DFT results

Ti3P-type Nb₃Si by r²SCAN+rVV10 => elastic shear modulus 79 GPa, tensile modulus 209 GPa
Cd31Be8TaTe40 (space group P1) by r²SCAN+rVV10 => elastic shear modulus 16 GPa, tensile modulus 44 GPa
wadsleyite-type manganese(II) orthogermanate by r2SCAN => elastic shear modulus 60 GPa, tensile modulus 160 GPa
monoclinic cadmium tetraphosphide (CdP₄) (space group P2₁/c) by r²SCAN+rVV10 => elastic shear modulus 33 GPa, tensile modulus 86 GPa
AgMg2GaS4 (space group I-42m) by r²SCAN+rVV10 => elastic shear modulus 20 GPa, tensile modulus 55 GPa
tetragonal intermetallic SmZn₂Al₂ (space group I4/mmm) by r2SCAN => elastic shear modulus 57 GPa, tensile modulus 142 GPa
monoclinic bismuth zinc oxide (Bi₂ZnO₄) (space group C2/m) by r²SCAN+rVV10 => elastic shear modulus 33 GPa, tensile modulus 85 GPa
MnN (space group F-43m) by r2SCAN => elastic shear modulus 38 GPa, tensile modulus 107 GPa
Fe2TiO5 (space group Cmcm) by r2SCAN => elastic shear modulus 70 GPa, tensile modulus 187 GPa
rhombohedral intermetallic Li₂ScIn₂ (space group R3̄m) by r2SCAN => elastic shear modulus 18 GPa, tensile modulus 47 GPa
tetragonal strontium titanium oxide (Sr₃Ti₃O₈) (space group P4/mmm) by r2SCAN => elastic shear modulus 90 GPa, tensile modulus 224 GPa
rhombohedral CdIBr (space group R3m) by r²SCAN+rVV10 => elastic shear modulus 10 GPa, tensile modulus 25 GPa
triclinic lead chromium zirconium oxide (Pb₁₆CrZr₁₅O₄₈) (space group P1) by r2SCAN => elastic shear modulus 50 GPa, tensile modulus 126 GPa
orthorhombic mercury hydroxyfluoride (Hg(OH)F) (space group P2₁2₁2₁) by r²SCAN+rVV10 => elastic shear modulus 13 GPa, tensile modulus 35 GPa
Sr2Y2O5 (space group Cmcm) by r2SCAN => elastic shear modulus 54 GPa, tensile modulus 140 GPa
rhombohedral silver mercury selenide (AgHg₄Se₅) (space group R3m) by r2SCAN => elastic shear modulus 11 GPa, tensile modulus 31 GPa
Ho2Ni2In (space group P4/mbm) by r2SCAN => elastic shear modulus 41 GPa, tensile modulus 107 GPa
orthorhombic hafnium copper silicide (HfCuSi) (space group Pnma) by r2SCAN => elastic shear modulus 94 GPa, tensile modulus 238 GPa
PdAl2 (space group Fm-3m) by r2SCAN => elastic shear modulus 39 GPa, tensile modulus 105 GPa
α-Cs2MoO4 (space group Pnma) by r²SCAN+rVV10 => elastic shear modulus 11 GPa, tensile modulus 29 GPa
tetragonal ThGeS (space group I4/mmm) by r²SCAN+rVV10 => elastic shear modulus 65 GPa, tensile modulus 163 GPa
LiEuCu2P2 (space group P-3m1) by r2SCAN => elastic shear modulus 53 GPa, tensile modulus 132 GPa
Rb2NiO2 (space group I4/mmm) by r²SCAN+U => elastic shear modulus 13 GPa, tensile modulus 34 GPa
palmierite-type Ba3Nb2O8 (space group R-3m) by r2SCAN => elastic shear modulus 28 GPa, tensile modulus 73 GPa